First-principles data

Calculations on trigonal HfZrTaN$_{3}$ [P3m1] with LDA yield a density of states within about 0.2 eV of the Fermi level of 0.333 states/eV per atom.

Calculations on face-centered cubic platinum with PBE yield a density of states within about 0.2 eV of the Fermi level of 1.891 states/eV per atom, a mean Fermi velocity of 4.009 10⁵ m/s, a shear modulus (Hill average) of 62.55 GPa, a Young's modulus (Hill average) of 173.3 GPa, an elastic constant C11 of 316.4 GPa and an elastic constant C12 of 221.2 GPa. Experiment gives it a shear modulus of 60.9 GPa (fcc), a Young's modulus of 166 GPa (fcc), a C11 of 347 GPa (cubic, single crystal, 298 K) and a C12 of 250.7 GPa (fcc, 298 K).

Calculations on rhombohedral ZnGeN$_{2}$ (zinc germanium nitride) [R3m] with HSE06 yield a calculated band gap of 0.33 eV. Measurements on ZnGeN2 (Pna21) find a band gap of 3.4 eV (direct).

With PET-OMat-S (machine-learned potential), we obtain for rhombohedral AgScO$_{2}$ [R$\bar{3}$m] a lowest optical phonon at the zone centre (negative if imaginary) of -50.09 cm⁻¹.

With PBEsol, we obtain for orthorhombic ordered W$_{0.5}$Mo$_{1.5}$N [Imm2] a calculated band gap of 0.00 eV.

Calculations on trigonal Sc$_{3}$B$_{5}$N$_{8}$ [P3m1] with r²SCAN+D3(BJ) yield a density of 3.125 g/cm³, a mean distance to the nearest neighbour of 1.756 Å, a lattice constant a of 2.670 Å, a lattice constant c of 25.91 Å and a mean distance from the Sc site to its first shell of neighbours of 2.097 Å.

Calculations on rhombohedral BaZnF$_{2}$Cl$_{2}$ [R$\bar{3}$m] with HSE06@PBE yield a calculated band gap of 5.36 eV.

With PBEsol, we obtain for rhombohedral ordered Ge$_{0.5}$Si$_{2.5}$N$_{4}$ [R$\bar{3}$m] (at p = 6 GPa) a mean electron effective mass of 0.33 electron masses.